Simulation summary

Formula  Case  Theory  Remark  Maximum retarding force on the recoiling H2O fragment [eV/Å]  Δz(H2O) at peak force [Å]  Polar angle of the H2O flight direction upon escape from the surface [°]  Tangential translational energy of the H2O fragment as it breaks free of the surface [eV]  Internal kinetic energy E_kin,int of H2O on clearing the surface [eV]  Slab KE as the H2O fragment clears the surface [eV]
amorphous InGaZnO4 slab, bare before 7.7 HF per nm² were added  recoil ejection of H2O from the surface, H2O with 1 O-Zn bond to the surface given 1.765 eV of translational energy straight out along the normal, its O starting 0.65 Å under the highest atom, single run in a 1.16 nm² cell at 0 K  r²SCAN molecular dynamics  may be off, as the trajectory didn't conserve energy well; a learned potential made the glass  1.10  0.43  19  0.04  0.01  0.13